formula; symmetry; case; theory; remark; result
MoSSe; P-3m1; 2D sheet, 1L nanosheet; LDA; doubtful; electron affinity χ 3.86 eV
ZrHfO4; P-4m2; point defect Sc_Hf, substituted fraction x = 1/4; PBEsol; doubtful; "cell spin magnetic moment 0.249 μB; max. atomic spin moment ms 0.018 μB"
MoVS2Se2; P3m1; neutral point defect Mo_Se (next to 3 V), 24-atom host supercell, chemical potentials taken from the elemental phases; rev-vdW-DF2; -; formation energy E_f 2.94 eV
LiCdC12; P6/mmm; Pb substituting for Cd, 1 in 4; r²SCAN; -; density of states within about 0.4 eV of the Fermi energy 0.202 states/eV per atom
stage-1 LiC6; -; neutral point defect O_i, 42-site supercell; PBE; doubtful; density of states within about 0.4 eV of the Fermi energy 0.144 states/eV per atom
In4GaTe5(1 0 0) surface; C2/m; t_film = 18.6 Å; MACE-MPA-0 (machine-learned potential); -; surface energy per unit area 0.24 J m⁻²
petříčekite (CuSe2); -; (1 0 0) surface, t_film = 12.7 Å; PBE; -; surface energy per unit area 0.36 J m⁻²
Ge4S4Te3Se; -; 2D sheet; LDA; -; "density of states within about 0.4 eV of the Fermi energy 0.461 states/eV per atom; average in-plane Young's modulus Y2D 24.93 N/m"